Simulation summary

reaction Ir(CH2CHCHCH2)(Cp)* + O* → Ir(cyclo[CCHCHCHCH])(CH2CHCHCH2)* + OH* on Ir(111) precovered with 7.4 O per nm², surface cell area 1.61 nm²
functional: RPBE//rev-vdW-DF2
activation barrier from the separately adsorbed reactants: 0.68 eV

reaction Rh(C2H4)2(acac)* + H* → Rh(C2H4)2* + Hacac* on Rh(111) precovered with 10.2 H per nm², 1.57 nm² cell, Hacac: acetylacetone (enol), acac: acetylacetonate
functional: RPBE//rev-vdW-DF2
remark: only an estimate, as no saddle converged
activation barrier from the separately adsorbed reactants: 0.82 eV